Computed values

RbYTe2 (P6_3/mmc, #194); r²SCAN+rVV10; calculated band gap 1.66 eV
Hg16Cd15PdO16Se16 (P1, #1); r2SCAN; calculated band gap 0.00 eV